| crystal | system | method | remark | result |
|---|---|---|---|---|
| •N≡Ga3 dangling bond with an added F, near the interface of Si<sub>3</sub>N<sub>4</sub> on polar-face GaN | 1.0 Å into the GaN from interface 2, the N face, (000-1), of GaN against Si3N4 | DFT-r2SCAN | one site in one model; shallow levels aren't counted; a lower structure may be missing; the passivant doesn't stay bonded at the defect; the defect moves or rebonds away from this site; a nearby site is lower; a lower state of another sort isn't counted; its depth differs with its charge | lowest-energy charge state with the Fermi level at the GaN valence band edge 0.00 e; most stable defect charge when the Fermi energy is at the bottom of the GaN conduction band -2 e |
| Ga vacancy with added 2 H near the interface of SiO2 on the polar faces of GaN | 3.3 Å into the GaN from interface 1, the Ga face, (0001), of GaN against SiO2 | DFT-r2SCAN | one site in one model; shallow levels aren't counted | lowest-energy charge state with the Fermi level at the GaN valence band edge 0.00 e; most stable defect charge when the Fermi energy is at the bottom of the GaN conduction band -1 e |
| N dangling bond (backed by three Ga) near the interface of HfO2 on GaN(0001) | 1.3 Å into the GaN from interface 2, the N face, (000-1), of GaN against HfO2 | HISS | one site in one model; shallow levels aren't counted | lowest-energy charge state with the Fermi level at the GaN valence band edge 0.00 e |
| N vacancy near the heterointerface of Al<sub>0.5</sub>Ga<sub>0.5</sub>N grown pseudomorphically on GaN(0001) | 1.5 Å into the Al0.5Ga0.5N from interface 2, the N face, (000-1), of GaN against Al0.5Ga0.5N, at a site bonded to 2 Al + 2 Ga | TASK | one site in one model; shallow levels aren't counted | lowest-energy charge state with the Fermi level at the GaN valence band edge 1 e; most stable defect charge when the Fermi energy is at the bottom of the GaN conduction band -1 e |